DFT results

We ran r²SCAN-D4/SMD//B3LYP-D4 on the aqueous reaction GeF3-OSi(OH)3 + F⁻ (Ge–O cleavage, Ge silicate cluster model) (3 further explicit waters, etchant at 1 mol/L, associative path) (remark: this method missed its lab check; the change with temperature is unreliable) and found that its log10 of the Eyring rate constant per bond (s⁻¹) at 80 °C and 1 M etchant is 7.3.